## Al<sub>2</sub>YLaO<sub>6</sub> (space group R32), Ba<sub>La</sub> center, 1 out of 4
GGA-PBE results
substitution energy E<sub>sub</sub>: 4.8 eV

## cubic ZrBaO<sub>3</sub>, Sn<sub>Zr</sub> center, 1 out of 8
GGA-PBE results
remark: doubtful: it includes the strain energy of another functional's geometry
substitution energy E<sub>sub</sub>: 5.9 eV